GGA-PBE predicts that Cu2FeS4 (space group No. 111) has a maximum local moment m_max of 1.40 μ_B, a saturation magnetisation μ_0M_s of 0.00 T and an energy by which FM order is favored over the best competing order of -70 meV per magnetic atom.

GGA-PBE gives LaBi3O6 (space group No. 159) a volumetric mass density of 8.68 g/cm^3, an E_hull (compound itself excluded from the hull) of 117 meV atom⁻¹ and a cohesive energy per atom of 4.70 eV per atom.

Experiment gives GeTe (R3m) an optical gap of 0.8 eV (crystalline, approximate absorption edge, probably Burstein-shifted above the true gap). HSE06 predicts that germanium telluride (space group No. 62) has a calculated energy gap of 0.54 eV.

vdW-DF3-opt2 predicts that indium monoselenide (space group No. 82) has a magnetization M of 0.00 μB/atom.

r²SCAN gives ScPdAl (space group No. 62) a shear modulus G of 31 GPa and an elastic modulus of 85 GPa.

r²SCAN+U gives BaCoIO6 (space group No. 163) a magnetization M of 0.00 μB/atom.

HSE06 predicts that AuInP2S6 (space group No. 163) has a calculated energy gap of 1.59 eV.

r²SCAN predicts that NbMnSb (space group F-43m) has a volumetric mass density of 7.96 g/cm^3, an E_hull (compound itself excluded from the hull) of 121 meV atom⁻¹, a cohesive energy per atom of 4.22 eV per atom and a density of states at the Fermi level of 0.34 per eV per atom.